Relaxed structures from a DFT study of gaseous Cu(nacnac)(SMe2); name: (dimethyl sulfide)(N,N'-dimethyl-2,4-pentanediiminato)copper

They can include metastable forms and fragments. An ion may have rearranged or come apart. Learned potentials proposed many of the starting structures.

The neutral form of Cu(nacnac)(SMe2) (9 C, 1 Cu, 19 H, 2 N and 1 S atoms, singlet), relaxed in ωB97X-D3(BJ):
32
pbc="F F F"
Cu -0.706 -0.056 -0.479
C 0.429 -0.753 3.578
C 0.301 -0.208 2.166
N -0.576 -0.753 1.34
C -1.402 -1.846 1.828
C 1.155 0.873 1.844
C 1.275 1.622 0.649
C 2.289 2.752 0.678
N 0.582 1.405 -0.456
C 0.814 2.273 -1.6
H 0.672 -1.828 3.565
H -0.52 -0.645 4.127
H 1.212 -0.228 4.139
H -0.811 -2.746 2.083
H -1.99 -1.575 2.723
H -2.12 -2.133 1.047
H 1.816 1.191 2.651
H 3.056 2.613 -0.101
H 2.793 2.812 1.651
H 1.803 3.721 0.481
H 1.857 2.231 -1.966
H 0.585 3.333 -1.387
H 0.165 1.96 -2.429
C -1.643 -2.643 -2.102
S -1.941 -0.869 -2.1
C -1.19 -0.449 -3.679
H -2.155 -3.115 -2.952
H -0.566 -2.855 -2.141
H -2.051 -3.043 -1.164
H -1.32 0.631 -3.823
H -0.117 -0.686 -3.676
H -1.696 -0.984 -4.496

The cation of Cu(nacnac)(SMe2) (9 C, 1 Cu, 19 H, 2 N and 1 S atoms, charge +1, doublet), relaxed in ωB97X-D3(BJ):
32
pbc="F F F"
Cu -0.767 -0.037 -0.529
C 0.537 -0.857 3.521
C 0.331 -0.257 2.149
N -0.638 -0.647 1.371
C -1.561 -1.666 1.861
C 1.249 0.785 1.755
C 1.278 1.67 0.615
C 2.317 2.768 0.638
N 0.442 1.543 -0.376
C 0.499 2.51 -1.466
H 0.604 -1.954 3.462
H -0.314 -0.616 4.178
H 1.45 -0.479 3.995
H -1.055 -2.645 1.922
H -1.949 -1.422 2.861
H -2.407 -1.752 1.169
H 2.033 0.984 2.489
H 2.924 2.752 -0.28
H 2.989 2.673 1.499
H 1.831 3.755 0.691
H 1.423 2.376 -2.053
H 0.48 3.547 -1.095
H -0.362 2.361 -2.129
C -1.711 -2.721 -2.087
S -1.815 -0.932 -2.245
C -0.816 -0.674 -3.718
H -2.167 -3.191 -2.969
H -0.669 -3.049 -1.977
H -2.284 -3.006 -1.195
H -0.795 0.406 -3.915
H 0.208 -1.043 -3.572
H -1.286 -1.183 -4.57

The anion of Cu(nacnac)(SMe2) (9 C, 1 Cu, 19 H, 2 N and 1 S atoms, charge -1, doublet), relaxed in ωB97X-D3(BJ):
32
pbc="F F F"
Cu 1.867 0.944 -0.229
C -1.78 2.423 1.529
C -0.622 1.551 1.061
N 0.32 2.08 0.308
C 0.227 3.484 -0.054
C -0.672 0.195 1.48
C 0.219 -0.888 1.235
C -0.203 -2.225 1.824
N 1.339 -0.811 0.549
C 2.146 -2.009 0.395
H -2.482 1.852 2.151
H -1.414 3.28 2.116
H -2.334 2.835 0.669
H 1.092 3.742 -0.681
H -0.688 3.718 -0.632
H 0.244 4.155 0.827
H -1.545 -0.063 2.083
H -1.142 -2.134 2.387
H -0.35 -2.963 1.019
H 0.571 -2.623 2.501
H 3.03 -1.762 -0.21
H 1.598 -2.825 -0.114
H 2.509 -2.403 1.364
C -1.332 -0.443 -1.918
S -0.727 -2.116 -2.172
C 0.879 -1.722 -2.876
H -0.613 0.134 -1.319
H -1.511 0.061 -2.88
H -2.275 -0.509 -1.358
H 0.775 -1.241 -3.86
H 1.437 -1.054 -2.201
H 1.436 -2.663 -2.994
